At the rev-vdW-DF2//r²SCAN+rVV10 level, the removal of one surface atom as GaH2(g) on H-adsorbed GaAs(110) (θ = 11.8 H/nm², initially adsorbate-free surface) (in-plane supercell area: 1.35 nm2) (remark: not checked against measurements; a rebuilt layer, which a real surface needn't reach; an upper bound) shows a minimum removal energy over the sites sampled, any ligands coming from the surface of 3.28 eV.

At the RPBE//r²SCAN+rVV10 level, the removal of one surface atom as SiF4(g) on reconstructed F/NH-containing amorphous Si₃N₄ with 5.2 nm⁻² of N each substituted by 3 F (in-plane supercell area: 1.16 nm2) (remark: not checked against measurements; a rebuilt layer, which a real surface needn't reach; an upper bound; one patch of a glass that a learned potential made) shows a minimum removal energy over the sites sampled, any ligands coming from the surface of 1.06 eV.

At the r²SCAN+rVV10 level, the removal of one surface atom as Nb(g) on Nb(110) + 3.3 H/nm² (adsorbed on the bare surface) (in-plane supercell area: 0.92 nm2) (remark: not checked against measurements; an upper bound) shows a minimum removal energy over the sites sampled, any ligands coming from the surface of 8.13 eV.

At the rev-vdW-DF2//r²SCAN+rVV10 level, the removal of one surface atom as TiF4(g) on fluorinated anatase TiO₂ (001) surface bearing 4.7 terminal F/nm², after 3.1 O/nm² were each substituted by 2 F (in-plane supercell area: 1.28 nm2) (remark: not checked against measurements; a rebuilt layer, which a real surface needn't reach; an upper bound) shows a minimum removal energy over the sites sampled, any ligands coming from the surface of 3.00 eV.

At the rev-vdW-DF2//r²SCAN+rVV10 level, the removal of one surface atom as SiF4(g) on amorphous SiO₂ with OH (rearranged, 5.5 HF adsorbed per nm²) (in-plane supercell area: 1.45 nm2) (remark: not checked against measurements; a rebuilt layer, which a real surface needn't reach; an upper bound; one patch of a glass that a learned potential made) shows a minimum removal energy over the sites sampled, any ligands coming from the surface of 2.35 eV.

At the RPBE//r²SCAN+rVV10 level, the removal of one surface atom as NiO(g) on initially bare NiAl(110), after adsorbing 8.7 O per nm² (0.92 nm² cell) (remark: not checked against measurements; a rebuilt layer, which a real surface needn't reach; an upper bound) shows a minimum removal energy over the sites sampled, any ligands coming from the surface of 7.59 eV.

At the HSE06//r²SCAN+rVV10 level, the removal of one surface atom as SiF4(g) on initially bare 4H-SiC(112̄0) slab + 22.4 F nm⁻² (in-plane supercell area: 1.07 nm2) (remark: not checked against measurements; a rebuilt layer, which a real surface needn't reach; an upper bound) shows a minimum removal energy over the sites sampled, any ligands coming from the surface of 1.91 eV.

At the rev-vdW-DF2//r²SCAN+rVV10 level, the removal of one surface atom as GeBr4(g) on clean rutile GeO₂(110) surface after O → 2 Br exchange at 2.8 O sites per nm² (in-plane supercell area: 1.07 nm2) (remark: not checked against measurements; an upper bound; sensitive to the slab's thickness) shows a minimum removal energy over the sites sampled, any ligands coming from the surface of 1.60 eV.

According to rev-vdW-DF2//r²SCAN+rVV10, the removal of one surface atom as SiF4(g) on adatom–rest-atom Si(111)(2×2) dosed from the pristine state to 5.9 adsorbed HF per nm² (in-plane supercell area: 1.53 nm2) (remark: not checked against measurements; a rebuilt layer, which a real surface needn't reach; an upper bound) has a minimum removal energy over the sites sampled, any ligands coming from the surface of 6.28 eV.

According to rev-vdW-DF2//r²SCAN+rVV10, the removal of one surface atom as Ti(g) on rearranged form of bare C54-TiSi₂(001), after adsorbing 11.5 F per nm² (in-plane supercell area: 1.57 nm2) (remark: not checked against measurements; a rebuilt layer, which a real surface needn't reach; an upper bound) has a minimum removal energy over the sites sampled, any ligands coming from the surface of 7.44 eV.

At the HSE06//r²SCAN+rVV10 level, the removal of one surface atom as H2O(g) on amorphous InGaZnO₄ with 6.0 HBr nm⁻² adsorbed on the clean surface (in-plane supercell area: 1.16 nm2) (remark: not checked against measurements; a rebuilt layer, which a real surface needn't reach; an upper bound; one patch of a glass that a learned potential made) shows a minimum removal energy over the sites sampled, any ligands coming from the surface of 0.52 eV.

At the r²SCAN+rVV10 level, the removal of one surface atom as ZrF(g) on F-adsorbed ZrN(100) (θ = 1.2 F/nm², initially adsorbate-free surface) (in-plane supercell area: 0.84 nm2) (remark: not checked against measurements; an upper bound) shows a minimum removal energy over the sites sampled, any ligands coming from the surface of 8.49 eV.

According to RPBE//r²SCAN+rVV10, the removal of one surface atom as SiO(g) on (010)-oriented NiSi (Pnma axes, b shortest) with 28.3 oxygen atoms per square nanometer adsorbed on its previously bare surface (in-plane supercell area: 1.13 nm2) (remark: not checked against measurements; a rebuilt layer, which a real surface needn't reach; an upper bound; r2SCAN+rVV10's magnetism here may be an artefact; the starting surface has a lower form) has a minimum removal energy over the sites sampled, any ligands coming from the surface of 5.07 eV.

According to r²SCAN+rVV10, the removal of one surface atom as InCl(g) on Cl-adsorbed In₀.₅Ga₀.₅As(110) (θ = 2.7 Cl/nm², initially adsorbate-free surface) (in-plane supercell area: 1.46 nm2) (remark: not checked against measurements; a rebuilt layer, which a real surface needn't reach; an upper bound; the alloy is an ordered stand-in) has a minimum removal energy over the sites sampled, any ligands coming from the surface of 2.59 eV.

At the r²SCAN+rVV10 level, the removal of one surface atom as InI3(g) on initially bare InP(110), after adsorbing 2.7 I per nm² (1.47 nm² cell) (remark: not checked against measurements; a rebuilt layer, which a real surface needn't reach; an upper bound) shows a minimum removal energy over the sites sampled, any ligands coming from the surface of 5.12 eV.

At the RPBE//r²SCAN+rVV10 level, the removal of one surface atom as Ag(g) on initially bare Ag(111), after adsorbing 10.4 H per nm² (0.86 nm² cell) (remark: not checked against measurements; an upper bound) shows a minimum removal energy over the sites sampled, any ligands coming from the surface of 2.35 eV.